Computed values

* Fe2O3 [R-3c], W_Fe defect, sublattice concentration 1/16: optB86b-vdW+U density of states within about 0.4 eV of the Fermi level 0.084 states/eV per atom, spin polarisation near the Fermi level -97.47 %, net spin moment of the cell 72 μB, largest spin moment on one atom 4.452 μB
* PdNb2S6 [C2/m], Ti_Nb defect, sublattice concentration 1/6: TM (remark: doubtful: it includes the strain energy of another functional's geometry) substitution energy -0.07 eV
* BaI2O6 [C2/c], Cl_O defect (site 3 of 3), sublattice concentration 1/24: r2SCAN+D4 net spin moment of the cell 1 μB, largest spin moment on one atom 0.148 μB
* Cd4HgSSe4 [Imm2], V_Cd^{×} defect (site 2 of 4), 30-site supercell, all Δμ = 0 relative to the elemental phases: DFT-LDA (remark: doubtful: it includes the strain energy of another functional's geometry) formation energy 3.80 eV